Calculated properties

According to PET-MAD-S 1.6 (machine-learned potential), Y3Sc2AlN6 (space group P4/mmm) has a bulk elastic modulus of 163 GPa.
At the GGA-PBEsol level, Ga1 In1 N7 Sc5 (space group R3m) shows a bulk elastic modulus of 210 GPa.
According to SevenNet-l3i5 (machine-learned potential), Ag2 Ba2 S2 Se1 (space group C2/m) has a bulk elastic modulus of 42 GPa.
According to GGA-PBEsol, Cs2 Hg1 Se1 (space group Fm-3m) has a bulk elastic modulus of 16 GPa.
According to GGA-PBEsol, Ni1 Pd2 Sc3 (space group P4/mmm) has a bulk elastic modulus of 122 GPa.
According to BEEF-vdW, Al8 Ni3 Pt1 (space group Pm-3m) has a bulk elastic modulus of 114 GPa.
According to GGA-PBEsol, Cu1 Pd1 Y2 (space group Fm-3m) has a bulk elastic modulus of 89 GPa.
According to SevenNet-0 (machine-learned potential), Hg1 Na2 S1 Se3 Sn1 (space group P1) has a bulk elastic modulus of 25 GPa.
According to MACE-MPA-0 (machine-learned potential), Al5 Nb3 (space group Pmmm) has a bulk elastic modulus of 155 GPa.
At the PET-OMat-S (machine-learned potential) level, F6 Sr1 W1 (space group P312) shows a bulk elastic modulus of 27 GPa.
According to GGA-PBEsol, Sb2S5 (space group Fdd2) has a bulk elastic modulus of 6 GPa.
According to MACE-MPA-0 (machine-learned potential), ScZrTi2Bi2 (space group I4mm) has a bulk elastic modulus of 87 GPa.
At the MACE-MPA-0 (machine-learned potential) level, Mg3BN3 (space group P63/m) shows a bulk elastic modulus of 119 GPa.
According to HSE06, Ag1 Nb1 Ni4 (space group F-43m) has a bulk elastic modulus of 209 GPa.
According to GGA-PBEsol, Mg4 N6 P1 Sb1 (space group Cm) has a bulk elastic modulus of 135 GPa.
According to GGA-PBEsol, Cd2 Mg1 Se4 Zn1 (space group R3m) has a bulk elastic modulus of 53 GPa.